First-principles data

| Crystal | Space group | Case | experiment | Functional | Electron affinity [eV] |
|---|---|---|---|---|---|
| (112̄0) hexagonal diamond Si surface | P6₃/mmc | H-passivated thin film, t = 15.3 Å | - | PBE0@PBE | 3.08 |
| SiP | - | As substituting for P (site 3 of 3) in a sheet, 1 in 18 | - | AM05 | 3.82 |
| (010) Ta₂O₅ surface | Cmmm | 13.0 Å thick film | Ta2O5 (phase not stated): electron affinity 3.2 eV | r²SCAN | 4.54 |
| MoSeTe | Cm | two-dimensional (2D) nanosheet, layer count 1 | - | r2SCAN+rVV10 | 3.72 |
| LiOH | P4/nmm | sheet, 5 layers | - | PBE+D3(BJ) | 1.04 |
| (100) In₅N₄As surface | Imm2 | 7.3 Å thick film | - | AM05 | 4.29 |
| (010) GaIn₃As₂Sb₂ surface | Cm | 11.0 Å thick film | - | GGA-PBEsol | 4.20 |
| (112̄0) Al₂NP surface | P3m1 | 8.6 Å thick film | - | GGA-PBEsol | 3.97 |
| AlBN2 | P3m1 | (11-20) surface, 4.3 Å film | - | HSE | 2.61 |
| CaH4CdO4 | P2/m | sheet, 1 layer | - | revPBE+D3(BJ) | 1.08 |
| hexagonal-diamond Ge | P63/mmc | (10-10) surface, 3.5 Å film, hydrogen-capped | - | GGA-PBEsol | 3.40 |
| (112̄0) InAlYN₃ surface | P3m1 | 8.1 Å thick film | - | GGA-PBE | 2.79 |
| (100) Cd₃SSeTe surface | Imm2 | 4.4 Å thick film | - | PBE0@PBE | 3.20 |
| (110) zinc-blende CdTe surface | F4̄3m | 6.9 Å thick film | CdTe (cubic, F-43m): electron affinity 4.28 eV | HSE06@PBE | 3.43 |
| Na3HF2 | C2/m | (001) surface, 6.3 Å film | - | GGA-PBE | 0.76 |
| Nb2O5 | Pmmn | (100) surface, 9.5 Å film | Nb2O5 (phase not stated): electron affinity 4.25 eV | RPBE | 4.08 |